Within r²SCAN, Si<sub>3</sub>Ge (P-4m2) containing 1.5×10²¹ Pb atoms/cm³ in place of 4.17% of the Si atoms (ordered alloy, periodic array of neutral dopants, site beside 2 Si and 2 Ge, at the undoped r2SCAN lattice, site symmetry mm2, no spin-orbit coupling) (remark: not checked against measurements; another form is close in energy, and other methods may prefer it) is found to have a folding-corrected conduction band slope dE/dk relative to the undoped band's, at the energy one electron per dopant would fill up to of 1, a conduction-band unfolding weight at the nominal Fermi energy for one electron per impurity of 95 %, a Pb-projected weight of the conduction band at the E<sub>F</sub> expected for one electron per dopant of 4.3 % and a site-projected conduction-band weight (replaced atom, before doping, at the level reached with one electron per dopant) of 3.0 %.
Within TASK on r2SCAN geometries, GaAlAs<sub>2</sub> (P-4m2) containing 1.4×10²¹ Si atoms/cm³ in place of 12.5% of the Al atoms (ordered alloy, periodic array of neutral dopants, at the undoped r2SCAN lattice, no spin-orbit coupling) (remark: not checked against measurements) is found to have a v<sub>doped</sub>/v<sub>undoped</sub> (band velocity at the Fermi surface, supercell folding corrected) of 0.99, a retained spectral weight (unfolded band, Fermi surface) of 91 %, a Si character of the band at the Fermi surface of 5.3 % and a wavefunction weight of the undoped band on the replaced atom at k<sub>F</sub> of 1.0 %.
Sb-site-doped AlSb (F-43m) with 5.4×10²⁰ Si atoms per cm³ (3.12% of that sublattice) (periodic array of neutral dopants, at the undoped r2SCAN+rVV10 lattice, no spin-orbit coupling) was studied in HSE06 on r2SCAN geometries (remark: not checked against measurements), where its v<sub>doped</sub>/v<sub>undoped</sub> (band velocity at the Fermi surface, supercell folding corrected) equals 1, its retained spectral weight (unfolded band, Fermi surface) equals 99 %, its Si character of the band at the Fermi surface equals 2.2 % and its wavefunction weight of the undoped band on the replaced atom at k<sub>F</sub> equals 2.7 %.
In-site-doped In<sub>2</sub>O<sub>3</sub> (Ia-3) with [Ge]/([Ge] + [In]) = 1.56% (4.8×10²⁰ cm⁻³) (periodic array of neutral dopants, site beside 6 O, at the undoped r2SCAN lattice, site symmetry -3, no spin-orbit coupling) was studied in TASK on r2SCAN geometries (remark: not checked against measurements; another form is close in energy, and other methods may prefer it), where its v<sub>doped</sub>/v<sub>undoped</sub> (band velocity at the Fermi surface, supercell folding corrected) equals 1, its retained spectral weight (unfolded band, Fermi surface) equals 98 %, its Ge character of the band at the Fermi surface equals 1.6 % and its wavefunction weight of the undoped band on the replaced atom at k<sub>F</sub> equals 0.9 %.
Cd-site-doped CdTe (F-43m) with 9.0×10²⁰ Al atoms per cm³ (6.25% of that sublattice) (periodic array of neutral dopants, at the undoped r2SCAN+rVV10 lattice, no spin-orbit coupling) was studied in TASK on r2SCAN geometries (remark: not checked against measurements), where its v<sub>doped</sub>/v<sub>undoped</sub> (band velocity at the Fermi surface, supercell folding corrected) equals 0.98, its retained spectral weight (unfolded band, Fermi surface) equals 94 %, its Al character of the band at the Fermi surface equals 4.1 % and its wavefunction weight of the undoped band on the replaced atom at k<sub>F</sub> equals 3.6 %.
Within LAK on r2SCAN geometries, O-site-doped In<sub>2</sub>O<sub>3</sub> (Ia-3) with [S]/([S] + [O]) = 2.08% (9.5×10²⁰ cm⁻³) (periodic array of neutral dopants, at the undoped r2SCAN lattice, no spin-orbit coupling) (remark: not checked against measurements) is found to have a folding-corrected conduction band slope dE/dk relative to the undoped band's, at the energy one electron per dopant would fill up to of 1, a conduction-band unfolding weight at the nominal Fermi energy for one electron per impurity of 97 %, a S-projected weight of the conduction band at the E<sub>F</sub> expected for one electron per dopant of 1.2 % and a site-projected conduction-band weight (replaced atom, before doping, at the level reached with one electron per dopant) of 0.9 %.
Within LAK on r2SCAN geometries, GaSb (F-43m) with Mg on 6.25% of the Ga sites (1.1×10²¹ cm⁻³) (periodic array of neutral dopants, at the undoped r2SCAN+rVV10 lattice, no spin-orbit coupling) (remark: not checked against measurements) is found to have a v<sub>doped</sub>/v<sub>undoped</sub> (band velocity at the Fermi surface, supercell folding corrected) of 0.94, a retained spectral weight (unfolded band, Fermi surface) of 89 %, a Mg character of the band at the Fermi surface of 0.9 % and a wavefunction weight of the undoped band on the replaced atom at k<sub>F</sub> of 1.5 %.
crystalline InGaZnO<sub>4</sub> (R3m) containing 7.7×10²⁰ cm⁻³ of substitutional W on 6.25% of the Zn positions (crystal with Ga and Zn in separate layers, periodic array of neutral dopants, at the undoped r2SCAN lattice, site symmetry 3m, no spin-orbit coupling) was studied in r²SCAN (remark: not checked against measurements), where its v<sub>doped</sub>/v<sub>undoped</sub> (band velocity at the Fermi surface, supercell folding corrected) equals 1, its retained spectral weight (unfolded band, Fermi surface) equals 98 %, its W character of the band at the Fermi surface equals 1.0 % and its wavefunction weight of the undoped band on the replaced atom at k<sub>F</sub> equals 0.5 %.
Within HSE06 on r2SCAN geometries, InSb (F-43m) with Al on 3.12% of the In sites (4.5×10²⁰ cm⁻³) (periodic array of neutral dopants, at the undoped r2SCAN+rVV10 lattice, no spin-orbit coupling) (remark: not checked against measurements) is found to have a folding-corrected conduction band slope dE/dk relative to the undoped band's, at the energy one electron per dopant would fill up to of 0.99, a conduction-band unfolding weight at the nominal Fermi energy for one electron per impurity of 99 %, an Al-projected weight of the conduction band at the E<sub>F</sub> expected for one electron per dopant of 1.0 % and a site-projected conduction-band weight (replaced atom, before doping, at the level reached with one electron per dopant) of 1.7 %.
Within LAK on r2SCAN geometries, InN (P63mc) with Te on 6.25% of the N sites (2.0×10²¹ cm⁻³) (periodic array of neutral dopants, at the undoped r2SCAN lattice, no spin-orbit coupling) (remark: not checked against measurements) is found to have a v<sub>doped</sub>/v<sub>undoped</sub> (band velocity at the Fermi surface, supercell folding corrected) of 0.97, a retained spectral weight (unfolded band, Fermi surface) of 77 %, a Te character of the band at the Fermi surface of 1.3 % and a wavefunction weight of the undoped band on the replaced atom at k<sub>F</sub> of 3.7 %.
Within r²SCAN, AlP:Si (F-43m, [Si] = 1.5×10²¹ cm⁻³, 6.25% of the Al sublattice) (periodic array of neutral dopants, at the undoped r2SCAN lattice, no spin-orbit coupling) (remark: not checked against measurements) is found to have a v<sub>doped</sub>/v<sub>undoped</sub> (band velocity at the Fermi surface, supercell folding corrected) of 0.93, a retained spectral weight (unfolded band, Fermi surface) of 92 %, a Si character of the band at the Fermi surface of 9.4 % and a wavefunction weight of the undoped band on the replaced atom at k<sub>F</sub> of 3.6 %.
rutile GeO<sub>2</sub> (P42/mnm) with a 1.04% F fraction on the O sublattice (7.5×10²⁰ cm⁻³) (periodic array of neutral dopants, at the undoped r2SCAN lattice, no spin-orbit coupling) was studied in r²SCAN (remark: not checked against measurements), where its v<sub>doped</sub>/v<sub>undoped</sub> (band velocity at the Fermi surface, supercell folding corrected) equals 1, its retained spectral weight (unfolded band, Fermi surface) equals 98 %, its F character of the band at the Fermi surface equals 0.4 % and its wavefunction weight of the undoped band on the replaced atom at k<sub>F</sub> equals 0.5 %.
β-Ga2O3 (C2/m) with Te on 4.17% of the Ga sites (1.6×10²¹ cm⁻³) (periodic array of neutral dopants, site beside 6 O, at the undoped r2SCAN lattice, site symmetry m, no spin-orbit coupling) was studied in LAK on r2SCAN geometries (remark: not checked against measurements; another form is close in energy, and other methods may prefer it), where its folding-corrected conduction band slope dE/dk relative to the undoped band's, at the energy one electron per dopant would fill up to equals 0.90, its conduction-band unfolding weight at the nominal Fermi energy for one electron per impurity equals 82 %, its Te-projected weight of the conduction band at the E<sub>F</sub> expected for one electron per dopant equals 6.2 % and its site-projected conduction-band weight (replaced atom, before doping, at the level reached with one electron per dopant) equals 2.1 %.
crystalline InGaZnO<sub>4</sub> (R3m) containing 7.7×10²⁰ cm⁻³ of substitutional I on 1.56% of the O positions (crystal with Ga and Zn in separate layers, periodic array of neutral dopants, site beside 1 Ga and 3 Zn, at the undoped r2SCAN lattice, no spin-orbit coupling) was studied in TASK on r2SCAN geometries (remark: not checked against measurements), where its v<sub>doped</sub>/v<sub>undoped</sub> (band velocity at the Fermi surface, supercell folding corrected) equals 1.04, its retained spectral weight (unfolded band, Fermi surface) equals 96 %, its I character of the band at the Fermi surface equals 1.1 % and its wavefunction weight of the undoped band on the replaced atom at k<sub>F</sub> equals 0.7 %.
Within TASK on r2SCAN geometries, Nb-doped MgZnO<sub>2</sub> (Pmc2₁), 6.25% Nb_Mg, 1.3×10²¹ cm⁻³ (ordered alloy, periodic array of neutral dopants, at the undoped r2SCAN lattice, no spin-orbit coupling) (remark: not checked against measurements) is found to have a v<sub>doped</sub>/v<sub>undoped</sub> (band velocity at the Fermi surface, supercell folding corrected) of 0.98, a retained spectral weight (unfolded band, Fermi surface) of 94 %, a Nb character of the band at the Fermi surface of 3.8 % and a wavefunction weight of the undoped band on the replaced atom at k<sub>F</sub> of 0.5 %.
P63mc 4H-SiC with 1.56% substitution of C by Cd (7.6×10²⁰ cm⁻³) (periodic array of neutral dopants, site beside 4 Si (hexagonal), at the undoped r2SCAN lattice, site symmetry 3m, no spin-orbit coupling) was studied in HSE06 on r2SCAN geometries (remark: not checked against measurements), where its v/v<sub>0</sub> of the valence band, unfolded, at the energy one hole per dopant would reach equals 0.92, its unfolded VB spectral weight retention at the one-hole-per-dopant level equals 86 %, its fraction of valence-band states on Cd at the Fermi energy set by one hole per dopant equals 0.3 % and its undoped-host share of the valence band on the replaced atom at the Fermi level for one hole per dopant equals 1.2 %.
Within HSE06 on r2SCAN geometries, Al-site-doped AlAs (F-43m) with 6.8×10²⁰ Si atoms per cm³ (3.12% of that sublattice) (periodic array of neutral dopants, at the undoped r2SCAN lattice, no spin-orbit coupling) (remark: not checked against measurements) is found to have a v<sub>doped</sub>/v<sub>undoped</sub> (band velocity at the Fermi surface, supercell folding corrected) of 0.94, a retained spectral weight (unfolded band, Fermi surface) of 90 %, a Si character of the band at the Fermi surface of 8.2 % and a wavefunction weight of the undoped band on the replaced atom at k<sub>F</sub> of 1.8 %.
Within TASK on r2SCAN geometries, Zn<sub>2</sub>SnO<sub>4</sub> (P<sub>4122</sub>) with 6.25% of the Zn sites occupied by Si (1.5×10²¹ cm⁻³) (periodic array of neutral dopants, site beside 4 O, at the undoped r2SCAN lattice, site symmetry 2, no spin-orbit coupling) (remark: not checked against measurements; another form is close in energy, and other methods may prefer it) is found to have a v<sub>doped</sub>/v<sub>undoped</sub> (band velocity at the Fermi surface, supercell folding corrected) of 0.96, a retained spectral weight (unfolded band, Fermi surface) of 93 %, a Si character of the band at the Fermi surface of 1.1 % and a wavefunction weight of the undoped band on the replaced atom at k<sub>F</sub> of 1.5 %.
La-doped cubic SrTiO<sub>3</sub> (Pm-3m) with 3.7% of the Sr sites substituted (6.2×10²⁰ cm⁻³) (periodic array of neutral dopants, at the undoped r2SCAN lattice, no spin-orbit coupling) was studied in r²SCAN (remark: not checked against measurements; forms that distort the whole host were lower), where its v<sub>doped</sub>/v<sub>undoped</sub> (band velocity at the Fermi surface, supercell folding corrected) equals 0.98, its retained spectral weight (unfolded band, Fermi surface) equals 99 %, its La character of the band at the Fermi surface equals 0.2 % and its wavefunction weight of the undoped band on the replaced atom at k<sub>F</sub> equals 0.1 %.
AlAs:Zn (F-43m, [Zn] = 1.4×10²¹ cm⁻³, 6.25% of the Al sublattice) (periodic array of neutral dopants, at the undoped r2SCAN lattice, no spin-orbit coupling) was studied in HSE06 on r2SCAN geometries (remark: not checked against measurements), where its v<sub>doped</sub>/v<sub>undoped</sub> (band velocity at the Fermi surface, supercell folding corrected) equals 1.02, its retained spectral weight (unfolded band, Fermi surface) equals 78 %, its Zn character of the band at the Fermi surface equals 5.0 % and its wavefunction weight of the undoped band on the replaced atom at k<sub>F</sub> equals 1.1 %.
AlAs:C (F-43m, [C] = 1.4×10²¹ cm⁻³, 6.25% of the As sublattice) (periodic array of neutral dopants, at the undoped r2SCAN lattice, no spin-orbit coupling) was studied in r²SCAN (remark: not checked against measurements), where its v<sub>doped</sub>/v<sub>undoped</sub> (band velocity at the Fermi surface, supercell folding corrected) equals 0.99, its retained spectral weight (unfolded band, Fermi surface) equals 88 %, its C character of the band at the Fermi surface equals 1.6 % and its wavefunction weight of the undoped band on the replaced atom at k<sub>F</sub> equals 5.1 %.
Within r²SCAN, Ga-site-doped GaAs (F-43m) with 3.4×10²⁰ Zr atoms per cm³ (1.56% of that sublattice) (periodic array of neutral dopants, at the undoped r2SCAN lattice, no spin-orbit coupling) (remark: not checked against measurements; dopant states pin the Fermi level, so the carrier count is an estimate) is found to have a folding-corrected conduction band slope dE/dk relative to the undoped band's, at the energy one electron per dopant would fill up to of 0.93, a conduction-band unfolding weight at the nominal Fermi energy for one electron per impurity of 91 %, a Zr-projected weight of the conduction band at the E<sub>F</sub> expected for one electron per dopant of 4.7 % and a site-projected conduction-band weight (replaced atom, before doping, at the level reached with one electron per dopant) of 0.9 %.
Within TASK on r2SCAN geometries, Zn<sub>2</sub>SnO<sub>4</sub> (P<sub>4122</sub>) with 12.5% of the Zn sites occupied by Mo (3.1×10²¹ cm⁻³) (periodic array of neutral dopants, site beside 6 O, at the undoped r2SCAN lattice, no spin-orbit coupling) (remark: not checked against measurements) is found to have a v<sub>doped</sub>/v<sub>undoped</sub> (band velocity at the Fermi surface, supercell folding corrected) of 0.89, a retained spectral weight (unfolded band, Fermi surface) of 92 %, a Mo character of the band at the Fermi surface of 3.8 % and a wavefunction weight of the undoped band on the replaced atom at k<sub>F</sub> of 1.6 %.
Within LAK on r2SCAN+rVV10 geometries, hexagonal 2H-WSe<sub>2</sub> (P63/mmc) with Se sites 1% occupied by Br (3.2×10²⁰ dopants/cm³) (bulk layered crystal, periodic array of neutral dopants, at the undoped r2SCAN+rVV10 lattice, no spin-orbit coupling) (remark: not checked against measurements) is found to have a v<sub>doped</sub>/v<sub>undoped</sub> (band velocity at the Fermi surface, supercell folding corrected) of 0.84, a retained spectral weight (unfolded band, Fermi surface) of 71 %, a Br character of the band at the Fermi surface of 2.9 % and a wavefunction weight of the undoped band on the replaced atom at k<sub>F</sub> of 0.4 %.